DFT results

| formula | space group | case | theory | result |
|---|---|---|---|---|
| hexagonal MgAg3 | #194 | - | r2SCAN meta-GGA | near-Fermi-level density of states (DOS, window half-width ≈ 0.2 eV) 0.253 states/eV per atom |
| tetragonal CaZrIr2 | #123 | (001) plane strained biaxially by -3% | SOGGA | near-Fermi-level density of states (DOS, window half-width ≈ 0.2 eV) 0.343 states/eV per atom; strain energy Es 25.93 meV atom⁻¹; half-trace of the in-plane stress tensor (compression negative) -7.256 GPa |
| tetragonal NbAg4 | #87 | (001) plane strained biaxially by -3% | LAK | near-Fermi-level density of states (DOS, window half-width ≈ 0.2 eV) 0.761 states/eV per atom |
| hexagonal Sb2Te | #164 | (0001) plane strained biaxially by +1% | HSE06+D3(BJ) | near-Fermi-level density of states (DOS, window half-width ≈ 0.2 eV) 0.063 states/eV per atom; strain energy Es 1.613 meV atom⁻¹; half-trace of the in-plane stress tensor (compression negative) 0.900 GPa |